First-principles data

We ran PET-OMAD-S (machine-learned potential) on a neutral Sr vacancy in Sr2Rh3Pt (space group R-3m) (24-atom cell, from the pure elements) and found that its E_form is 3.17 eV.
When F_i (q = 0) in scheelite-type BaO4W (24-atom cell, chemical potentials of the pure elements) is calculated with r2SCAN meta-GGA, the E_form is -0.63 eV.
When Co_Hf (q = 0) in Al2Co2HfIr2Mn (space group P-4m2, tetragonal) (32-atom cell, chemical potentials of the pure elements) is calculated with AM05 (remark: doubtful: it includes the strain energy of another functional's geometry), the E_form is 2.93 eV.
When Pd_Pt (q = 0) in Pd7Pt2 (space group P-62m, hexagonal) (27-atom cell, Pd-rich growth conditions) is calculated with PET-MAD-S 1.6 (machine-learned potential), the E_form is 0.25 eV.
We ran DFT-LDA on V_Ti (q = 0) (next to 8 Ti) in Ag2Ti3 (space group I4/mmm, tetragonal) (25-atom cell, Ag-rich growth conditions) (remark: doubtful: it includes the strain energy of another functional's geometry) and found that its E_form is 2.20 eV.
When V_Cu (q = 0) (10-fold site) in AsCuMg (space group P3m1, trigonal) (54-atom cell, chemical potentials of the pure elements) is calculated with DFT-LDA (remark: doubtful: it includes the strain energy of another functional's geometry), the E_form is -0.27 eV.
We ran DFT-LDA on C_N (q = 0) in CN3S3Sc8 (space group R-3m, rhombohedral) (60-atom cell, chemical potentials of the pure elements) (remark: doubtful: it includes the strain energy of another functional's geometry) and found that its E_form is 2.99 eV.
When V_As (q = 0) (site 4 of 5) in Al3As5Ga3N (space group Pm, monoclinic) (24-atom cell, chemical potentials of the pure elements) is calculated with DFT (PBEsol), the E_form is 2.55 eV.